Computed values

Formula; Space group; Functional; Result; measured
Sb4O5Cl2; P21/c; rev-vdW-DF2; "calculated density 4.84 g/cc; E_compound − E_competing phases -2 meV/atom"; density = 5 g/cm³
BaGa2Sb2O7; R32; r2SCAN+rVV10; "calculated density 4.92 g/cc; E_compound − E_competing phases 38 meV/atom; atomisation energy per atom 4.87 eV/atom"; -
AgIn2AsS2; I-4m2; r2SCAN meta-GGA; "calculated density 5.09 g/cc; E_compound − E_competing phases 33 meV/atom; atomisation energy per atom 3.22 eV/atom"; -
La4Mg3Co2; P2/m; r2SCAN meta-GGA; "calculated density 5.02 g/cc; E_compound − E_competing phases 55 meV/atom; atomisation energy per atom 3.42 eV/atom; DOS at EF 0.82 per eV per atom"; -
F5MgSb; P21/c, No. 14; r2SCAN meta-GGA; "calculated density 4.17 g/cc; E_compound − E_competing phases 39 meV/atom; atomisation energy per atom 4.26 eV/atom"; -
nitratine (NNaO3); -; r2SCAN+rVV10; "calculated density 2.38 g/cc; E_compound − E_competing phases -255 meV/atom; atomisation energy per atom 3.95 eV/atom"; density = 2.27 g/cm³ (soda niter), cohesive energy = 1795.4 kJ/mol (enthalpy of atomisation at 298.15 K)
Sc7Si2Te2; Imm2; r2SCAN+rVV10; "calculated density 4.30 g/cc; E_compound − E_competing phases 36 meV/atom; atomisation energy per atom 4.90 eV/atom; DOS at EF 0.622 per eV per atom"; -
Li-Cu-Sn compound Li2CuSn; F-43m, No. 216; r2SCAN meta-GGA; "calculated density 5.32 g/cc; E_compound − E_competing phases -11 meV/atom; atomisation energy per atom 2.91 eV/atom; DOS at EF 0.25 per eV per atom"; -
CuGaSeS; I212121; r2SCAN+rVV10; "calculated density 5.10 g/cc; E_compound − E_competing phases 8 meV/atom; atomisation energy per atom 3.86 eV/atom"; -
orthorhombic PW; -; r2SCAN meta-GGA; "calculated density 12.28 g/cc; E_compound − E_competing phases 32 meV/atom; atomisation energy per atom 6.07 eV/atom; DOS at EF 0.37 per eV per atom"; density = 12.3 g/cm³ (MnP-type)
Hf2AuSb3; P-4m2; r2SCAN meta-GGA; "calculated density 11.22 g/cc; E_compound − E_competing phases 29 meV/atom; atomisation energy per atom 4.44 eV/atom; DOS at EF 0.47 per eV per atom"; -
strontium copper manganese oxide (Sr3CuMnO6); C2/c, No. 15; r2SCAN+U; "calculated density 5.46 g/cc; E_compound − E_competing phases 16 meV/atom"; -
dysprosium gallium sulfide (Dy3GaS6); Cmc21, No. 36; r2SCAN meta-GGA; "calculated density 5.47 g/cc; E_compound − E_competing phases -11 meV/atom"; density = 5.58 g/cm³ (orthorhombic, X-ray density)
Ag2BeSnS4; I-42m; r2SCAN+rVV10; "calculated density 4.70 g/cc; E_compound − E_competing phases 51 meV/atom; atomisation energy per atom 3.76 eV/atom"; -
HgCd2S3; Cmc21; r2SCAN meta-GGA; "calculated density 5.64 g/cc; E_compound − E_competing phases 13 meV/atom; atomisation energy per atom 2.52 eV/atom"; -
zirconium nickel arsenide (Zr2NiAs); P21/m, No. 11; r2SCAN meta-GGA; "calculated density 7.44 g/cc; E_compound − E_competing phases -15 meV/atom; atomisation energy per atom 5.66 eV/atom; DOS at EF 0.62 per eV per atom"; -